## Cu₂ZrPd (P4/mmm)
EAM (force field) results
remark: without LO-TO splitting
top zone-centre optical mode: 262 1/cm

## ordered Hg₀.₇₅Cd₀.₂₅ (P6₃/mmc)
GGA-PBE results
remark: doubtful
volume: 25.7 Å³/atom